{"formula": "amorphous Ga-Zn mixed oxide with a molar Ga-to-Zn ratio of 1:5", "case": "O atom (bonded to 1 Ga and 3 Zn; 3.39 Å from the defect) at interstitial H (charge +1; as a hydroxyl; nearest metals Zn at 2.4 Å, Zn at 2.6 Å, Zn at 3.1 Å, Ga at 3.1 Å and Zn at 3.1 Å)", "xc": "HSE06 on r2SCAN geometries", "remark": "such values missed their lab check; a learned potential made the glass; the sign means little, as η is near 1", "oxygen-17 quadrupolar coupling C_Q [MHz]": 3.26}
{"formula": "SiGe model cluster Si(GeH3)(OH)F-GeH3 at the second intermediate of its silicon–germanium bond cleavage by HF in aqueous medium", "case": "3 further explicit waters, etchant at 1 mol/L, associative path; at this point: with the bond broken and a new group on the center", "xc": "ωB97M-V/SMD//B3LYP-D4", "charge of the central Si in Knizia's intrinsic atomic orbital scheme [e]": 1.65, "IAO partial charge of the leaving germanium atom [e]": -0.30}
{"formula": "CH3CH2I(ads) → CH2CH2I(ads) + H(ads) on MeCp-covered Ir(111) (1.9 MeCp/nm²)", "case": "surface cell area 1.61 nm²", "xc": "r2SCAN+rVV10//rev-vdW-DF2", "remark": "the same calculation in rev-vdW-DF2 missed its lab check on clean surfaces' barriers; further bonds break past the saddle", "barrier height from the adsorbed reactant to the transition state [eV]": 0.38, "reverse activation barrier from the separately adsorbed products [eV]": 0.53}
{"formula": "otherwise H-passivated Si(001)-(2×1) surface", "case": "band of the symmetric Ge-H stretch of GeH3 bonded to Ge (one mode per cell) at the reacting site after the step Ge2H6(g) → Ge2H5* + H* (at the two atoms of one dimer (bare Si and bare Ge)), cell area 2.4 nm²", "xc": "r2SCAN+rVV10", "remark": "the product may have lower forms", "⟨d⟩ of the stretching bonds [angstrom]": 1.530, "longitudinal Cartesian force constant between the bonded atoms [eV/Å²]": 15.6}
{"formula": "surface reaction N2H4(ads) + O(ads) → NH2NH(ads) + OH(ads) on Ru(10-15) bearing 8.9 preadsorbed O per nm²", "case": "surface cell area 1.35 nm²", "xc": "rev-vdW-DF2", "remark": "the layer rearranges into a higher form than its reference, and a lower one may exist; the search may have missed a lower arrangement of the layer", "TS N···H distance (bond cleavage) [angstrom]": 1.40, "H-O bond length in the transition state (forming bond) [angstrom]": 1.14, "abs(ν_imag) at the TS, rigid slab [cm-1]": 584, "q_Bader(ads) at the TS [e]": -0.51, "ΔZPE‡ (forward) [eV]": -0.13}
{"formula": "wurtzite aluminium nitride", "sg": "P63mc, #186", "case": "(B_Al–N_i) defect complex, charge +2, Cs symmetry, local vibrational mode: the 5th highest of 5, in a phonon gap", "xc": "DFT-r2SCAN", "remark": "its lab check passed, but had no case like this", "Δω_harm (¹¹B→¹⁰B at defect B) [cm-1]": 3.4}
{"formula": "conversion of Al(CH3CH(CH2)CH3)2* and RuCl2(CO)3* into Al(CH3CH(CH2)CH3)2Cl* and RuCl(CO)3* on aluminum/ruthenium-terminated RuAl(110)", "xc": "harmonic transition-state theory on rev-vdW-DF2", "remark": "this method missed its lab check on barriers; the saddle has no imaginary mode on a rigid slab", "log10 of the forward reaction rate per site in s⁻¹ at unit coverages and 200 °C": 11.0, "log10 of the forward reaction rate per site in s⁻¹ at unit coverages and 300 °C": 11.2, "log10 of the forward reaction rate per site in s⁻¹ at unit coverages and 400 °C": 11.4, "common logarithm of the rate constant of the back reaction in s⁻¹ per site, at 300 °C and unit coverages": 4.5}
{"formula": "otherwise bare AlAs(110)", "case": "reaction AsH2C(CH3)3(g) + CH3* → AsHC(CH3)3* + CH4(g) (exchange with a surface group; the molecule's H atom bonds to the surface group's C atom, and the rest of the molecule stays on the surface) at a surface Al atom, neighbouring As capped by H, 1.36 nm² simulation cell", "xc": "ωB97M-V//r2SCAN+rVV10", "remark": "not checked against measurements", "E_ads of the unreacted molecule (negative = bound) [eV]": -1.34, "E(separated products) − E(separated reactants) [eV]": -0.72, "reaction energy at the most stable site found, from separated reactants to separated products [eV]": -0.68, "reaction energy to the adsorbed product state, referenced to the separated reactants, before desorption [eV]": -1.03, "desorption energy of the volatile product [eV]": 0.31}
{"formula": "Ti2AlC", "sg": "P63/mmc, #194", "case": "interstitial He (He_i) diffusion", "xc": "PBEsol on rescaled r2SCAN geometries", "remark": "not checked against measurements", "classical energy barrier to three-dimensional migration (no ZPE) [eV]": 3.77, "activation energy for three-dimensional migration including r2SCAN zero-point energy [eV]": 3.83}
{"formula": "reaction AlH(Cp)* → Al(Cp)* + H* on Al/Cu-terminated η2-CuAl(001) (axes b < c < a)", "xc": "harmonic transition-state theory on rev-vdW-DF2", "remark": "this method missed its lab check on barriers", "log10 of the forward rate coefficient in s⁻¹ at 200 °C": 8.5, "log10 of the forward rate coefficient in s⁻¹ at 300 °C": 9.3, "log10 of the forward rate coefficient in s⁻¹ at 400 °C": 9.8, "common logarithm of the rate constant of the back reaction in s⁻¹ per site, at 300 °C and unit coverages": 11.6}
{"formula": "monoclinic hafnium dioxide", "sg": "P21/c, #14", "case": "(Ca_Hf–Cu_i) defect complex, charge 0, spin 1/2, about C1 symmetry, nucleus: Cu with 4 O at 1.90 to 1.94 Å, 1 Ca at 2.52 Å and 1 Hf at 2.58 Å, part of the defect and with the most spin", "xc": "DFT-HSE06", "remark": "transition-metal guests' couplings missed their lab check; much of the isotropic part may be the PAW potential's error; the orbital term is left out, and may be large", "Fermi contact contribution to the ⁶³Cu hyperfine coupling [MHz]": -367}
{"formula": "molybdenum monophosphide (MoP)", "sg": "P-6m2, #187", "case": "freestanding 1.13 nm thick membrane with (11-20) surface orientation, made, 7 atomic layers thick, top surface covered by an ordered hydrogen overlayer at 5.6 atoms nm⁻², T = 300 K, current ∥ [0001]", "xc": "RPBE on rescaled r2SCAN geometries", "remark": "not checked against measurements; functionals differ widely on its moments", "width-normalized ballistic conductance [G₀/nm]": 6.94, "ballistic conductance per unit cross-sectional area [×10¹⁵ S/m²]": 0.472, "conductance per unit cross section relative to bulk in the ballistic limit": 0.640, "conductivity relative to bulk at the same constant relaxation time": 0.273, "majority-spin fraction of the ballistic conductance [%]": 58}
{"formula": "bulk wurtzite (P63mc) ZnO", "xc": "r2SCAN+rVV10", "remark": "not checked against measurements", "volume per cation [Å³]": 23.50}
{"formula": "amorphous SiBCN containing 8 atomic percent hydrogen (modeled as Si28B24N54C8H10)", "case": "reaction B-C + CH3OH → B-OCH3 + H-C of one molecule with one B-C bond, at one 1.6 Å bond picked as typical, with the attacked B bonded to 2 N and 1 C, and the leaving C to 2 B and 2 Si at angles of 92°, 118° and 121° to the bond, at the transition state", "xc": "r2SCAN+rVV10", "remark": "the glass is a bond-switching model", "attacked-B Bader charge [e]": 2.23, "Bader charge q(C) of the leaving atom [e]": -2.43, "Bader charge on the O atom of the molecule [e]": -1.33, "Bader charge of the transferred hydrogen [e]": 0.45}
{"formula": "Ni(CO)4* → Ni(CO)3* + CO* on Ni-precovered, Si-terminated NiSi2(111) (15.6 Ni/nm²)", "case": "surface cell area 1.15 nm²", "xc": "RPBE//rev-vdW-DF2", "remark": "this method puts whole depositions too far uphill; an adsorbed state may be short-lived; it may split as it lands", "reaction energy relative to isolated adsorbed species, without coadsorbate interactions [eV]": -2.57}
{"formula": "Y on Hf's site near the interface of amorphous HfO2 on amorphous InGaZn4O7", "case": "0.7 Å into the amorphous HfO2 from interface 1, at a site bonded to 5 O", "xc": "DFT-r2SCAN", "remark": "one site in one model; involves a charge at which the stack's own anions bond to each other; the same calculation in HSE06 missed its lab check", "thermodynamic charge-state transition energy (+1/-1) measured from the valence band top of amorphous InGaZn4O7 [eV]": 0.70}